formula  case  method  remark  result
surface reaction CH₃CH₂OH_ads → CH₃CHOH_ads + H_ads on Rh(111) with 3.0 × 10¹⁴ cm⁻² of preadsorbed PF₃  in-plane cell area 1.01 nm²  rev-vdW-DF2  this method missed its lab check on clean surfaces' barriers  intrinsic activation energy of the surface step, from the adsorbed reactant 0.63 eV; reverse barrier referenced to the products adsorbed separately 0.80 eV; TS energy shift, covered minus clean surface, gas-referenced -0.17 eV
reaction Mo(CH2CHCH2)Cp(CO)2* → MoCp(CO)2* + CH2CHCH2* on Mo(321) precovered with 10.8 H per nm²  in-plane cell area 1.67 nm²  optB88-vdW//rev-vdW-DF2  the same calculation in rev-vdW-DF2 missed its lab check on clean surfaces' barriers; an adsorbate's ring lies on the surface, and has nearly left its metal  intrinsic activation energy of the surface step, from the adsorbed reactant 0.38 eV